Q: What does DFT (r2SCAN) give for Heusler Ni2MnSn?
A: The density of electronic states g(E) within roughly 0.4 eV on either side of the Fermi level is 0.563 states/eV per atom, the near-E_F spin polarization is -30.36 % and the highest spin moment of any atom is 3.881 μB.

Q: What does rev-vdW-DF2 give for a Sb dopant on a Te site (site 3 of 3) in trigonal NbWSTe3 (space group No. 156) (1 in 12)?
A: The density of electronic states g(E) within roughly 0.4 eV on either side of the Fermi level is 0.472 states/eV per atom.